vdW-DF3-opt1 predicts that Ca2SnPb3Te6 in No. 5 (remark: doubtful: it includes the strain energy of another functional's geometry) has an enthalpy of mixing ΔH_mix from the Immm end members CaPb2Te3 and CaSn2Te3 of 0.765 meV per atom.

HSEsol gives CaSnPbTe3 in Imm2 (remark: doubtful: it includes the strain energy of another functional's geometry) an enthalpy of mixing ΔH_mix from the Immm end members CaPb2Te3 and CaSn2Te3 of 1.568 meV per atom.